Simulation summary

Within r²SCAN+rVV10, WIn₄O₅ (space group P2₁/c, No. 14) is found to have a density of 7.51 g/cm3, a ΔE vs. competing phases of 50 meV/atom, a cohesive energy per atom of 4.87 eV atom⁻¹ and a N(EF) of 0.14 per eV per atom.
Zn₂MgSe₃ (space group Imm2, No. 44) (light: 450, lifetime: 1, gap: HSE06, bands: semilocal) was studied in a photovoltaic cell's simulation (drift-diffusion, with HSE06's gap and AMSET on r²SCAN's bands), where its PCE under a 450 nm laser equals 64.8 %, its Voc under 450 nm laser irradiation equals 2.18 V, its zero-bias spectral responsivity (SR) at a laser wavelength of 450 nm equals 349 mA/W and its fill factor under 450 nm laser illumination equals 85 %.
Within r²SCAN+rVV10, NaCrTe2 (space group Fd-3m) is found to have a calculated band gap of 0.26 eV.
Within DFT-r2SCAN, tetragonal Nb₅Ge₃ is found to have a volume per atom of 16.7 Å3/atom.
Zr₂HfSe₄ (space group Pnnm, No. 58) was studied in r²SCAN+rVV10, where its ΔE vs. competing phases equals 58 meV/atom and its N(EF) equals 0.36 per eV per atom.
Within r²SCAN+rVV10, VZrSbO₇ (space group P2₁/m, No. 11) is found to have a volume per atom of 14.3 Å3/atom.
Al₈Fe₂Cr₂Y (space group Fmmm, No. 69) was studied in DFT-r2SCAN, where its volume per atom equals 15.4 Å3/atom.
Within r²SCAN+rVV10, SnCr₂Te₅ (space group P2₁/m, No. 11) (remark: the magnetic order is undecided) is found to have a net magnetic moment μ of 0.00 μB per atom.
Within spin-polarised G0W0@HSE06 (with PBEsol+U's spin-orbit coupling added), V₂NbO₆ (space group P1, No. 1) is found to have an exchange splitting of the conduction band minimum from G0W0 on top of HSE06 including spin-orbit coupling of 0.00 eV, a SOC-corrected G₀W₀ bandgap (HSE06 starting point) of 2.60 eV and an E(lowest empty d) − E_CBM (G₀W₀/HSE06 + SOC) of 0.00 eV.
Nb₄Si₃ (space group Cmcm, No. 63) was studied in DFT-r2SCAN, where its formation energy per atom equals -0.55 eV atom⁻¹.
Pt2TcO6 (space group P-31m) was studied in DFT-HSE06, where its calculated band gap equals 2.09 eV.
Within r²SCAN+U, V₃Al₅Be₄O₁₆ (space group Pm, No. 6) (remark: the magnetic order is undecided) is found to have a maximum magnetic moment on an individual atom of 1.56 μ_B, a saturation magnetization of 0.10 T and a lowest energy among non-FM spin configurations, referenced to FM of -1 meV per magnetic atom.
Within BEEF-vdW, Cd₂HgPt₃ (space group Cmmm, No. 65) (compare: mixture) is found to have a BEEF-vdW formation energy of -0.187 eV atom⁻¹, a BEEF-vdW ensemble standard deviation of the formation energy of 0.108 eV atom⁻¹, an uncertainty in the energy above the competing-phase mixture of 30 meV/atom and a share of ensemble functionals that energetically favor it over the mixture of competing phases of 12 %.
MoSn3As6 (space group Cmmm) was studied in r²SCAN+rVV10, where its volume per atom equals 21.8 Å3/atom.
Within derived from diffusion Monte Carlo on cohesion (with LDA's fixed nodes) and from the RPA on formation and cohesion (on r²SCAN's orbitals), zinc-blende boron phosphide (space group F-43m, No. 216) is found to have an amount by which the random phase approximation underestimates the cohesive energy of 0.19 eV atom⁻¹.
β-quartz-type aluminum orthophosphate was studied in DFT-r2SCAN, where its net magnetic moment μ equals 0.00 μB per atom.